Computed values

Within r²SCAN, an O atom (of a hydroxyl; neighbours In at 2.19 Å (which has 6 O), In at 2.21 Å (5 O), In at 2.30 Å (5 O); H at 0.971 Å; 0.97 Å from the defect) at an O vacancy holding two H (charge +2; as one H on metal and a hydroxyl; the missing O was bonded to 2 Ga and 1 Zn; nearest metals Ga at 2.0 Å, Zn at 2.1 Å, Ga at 2.5 Å, Ga at 3.1 Å and In at 3.4 Å) in amorphous InGaZnO4 (remark: not checked against measurements; a learned potential made the glass; without the cell's charged background, about 0.2 eV higher per unit of positive charge; with the core hole its sign may differ) is found to have an initial-state ΔBE(O 1s) vs. the O mean in the defect-free film of 1.03 eV and an initial-state ΔBE(O 1s) vs. the same atom without the defect of 1.91 eV.